| Compound | Symmetry | Case | Theory | Remark | Result |
|---|---|---|---|---|---|
| MgZn7Se8 | F-43m, No. 216 | Si at the Zn position (SiZn), ordered alloy, 24g site, 4 Se neighbours at a mean 2.46 Å | r²SCAN | this charge state isn't settled | nearest-neighbor Si-Se distance (charge state +2) 2.31 angstrom; Si dopant offset from the lattice site at q = +2 0.00 angstrom; nearest-neighbor Si-Se distance (charge state +1) 2.45 angstrom; Si dopant offset from the lattice site at q = +1 0.07 angstrom; nearest-neighbor Si-Se distance (charge state 0) 2.44 angstrom; Si dopant offset from the lattice site at q = 0 1.52 angstrom |
| Si substituting for Ti at the Σ5 (310)[001] symmetric tilt grain boundary in rock-salt TiN | - | one solute atom per 0.57 nm² | PBEsol | not checked against measurements | impurity segregation energy at the most favourable site with respect to a substitutional lattice site in bulk TiN (negative = exothermic) -0.26 eV |
| unsupported 6-cation-layer (111) slab cleaved from ferroelectric o-ZrO2 (Pca21) | - | polar axis c, with 1 × (OH⁻ added on the positive face and H⁺ added on the negative face), doped with 1 La for Zr and 1 interstitial H per 46 Å² cell, dopants in the outermost cation layer at the polarization's positive face | r2SCAN+rVV10 | not checked against measurements | mean doping-induced bond-vector change in cation layer 1 from the positive polar face 0.36 angstrom; mean doping-induced bond-vector change in cation layer 2 from the positive polar face 0.08 angstrom; mean doping-induced bond-vector change in cation layer 3 from the positive polar face 0.02 angstrom; mean doping-induced bond-vector change in cation layer 4 from the positive polar face 0.01 angstrom; mean doping-induced bond-vector change in cation layer 5 from the positive polar face 0.00 angstrom; mean doping-induced bond-vector change in cation layer 6 from the positive polar face 0.00 angstrom |
| ZnEt2 adsorbed on bare tetragonal SrTiO3(001), TiO2-ended | - | molecular adsorption, coverage 0.83 nm⁻² | ωB97M-V//r2SCAN+rVV10 | not checked against measurements; the real surface's reconstruction is left out; at best metastable, as a reacted form is lower in r2SCAN+rVV10 | E_ads (negative for stable adsorption) -1.59 eV |
| fluorinated monoclinic HfO2(001), with 7.6 bridging F per nm² | - | surface F atom (bonded to 2 Hf, and to Zr of the adsorbate; 0.1 Å above the adsorbate-free surface's top heavy atom) beside intact adsorbed ZrCl4, coverage 0.95 per nm² | r2SCAN on r2SCAN+rVV10 geometries | one of several forms of this termination; the surface is metastable, as it has a lower form | F Bader charge (ground state) -0.78 e; Bader charge on core-ionised F, counting the hole's positive charge -0.05 e |
| initially bare GaN(10-10), after adsorbing 2.0 Cl per nm² | - | 0.99 nm² cell | RPBE//r2SCAN+rVV10 | - | ΔE_vac vs. the unmodified surface (referenced to the potential deep in the slab) 1.03 eV |
| wet etching of the Si-N bond in Si(NH2)2-NH of the ring cluster Si(NH2)2NH(SiH2NH)3 (silicon nitride model) by HF and H3O⁺ | - | associative route in 1 M pre-associated etchant with 3 extra explicit solvent waters | ωB97M-V/SMD//B3LYP-D4 | this method missed its lab check | Gibbs energy change ΔG for forming the prereaction complex from the separated reactants at 25 °C -29.1 kJ mol⁻¹; free energy of the Si–O bond-forming transition state TS1 relative to the isolated reactants at 25 °C -17.1 kJ mol⁻¹; ΔG(INT1, adduct) at 25 °C relative to separated reactants -38.6 kJ mol⁻¹; G_rel of the 2nd TS (2 H transfers, T = 25 °C, zero at isolated reactants) -34.9 kJ mol⁻¹; relative free energy at 25 °C of the adduct formed as the second intermediate, with the sum of the isolated reactants set to zero -77.4 kJ mol⁻¹; Gibbs energy ΔG of transition state 3 (involving 3 hydrogen transfers) at 25 °C referenced to the reactants at infinite separation -43.5 kJ mol⁻¹ |
| zinc-blende ZnS | F-43m | interstitial Si | DD-RSH-CAM | this charge state isn't settled | nearest-neighbor Si-S distance (charge state 0) 2.04 angstrom; nearest-neighbor Si-S distance (charge state -1) 2.10 angstrom |